Calculated properties

Crystal, Theory, Remark, Result
the gas-phase reaction ZrMe2 → ZrMe + Me, a collision-limit estimate on CCSD(T)//PBE0-D3(BJ), not checked against measurements; a ground state's spin is unsure, log10 of an upper bound on the high-pressure rate constant in s⁻¹ (200 °C) -13.9; log10 of an upper bound on the high-pressure rate constant in s⁻¹ (300 °C) -8.5; log10 of an upper bound on the high-pressure rate constant in s⁻¹ (400 °C) -4.8
AgCl(NH3)(g) dissociating to AgCl(g) and NH3(g), CCSD(T)//ωB97X-D3(BJ), not checked against measurements, bond dissociation energy at 0 K 1.31 eV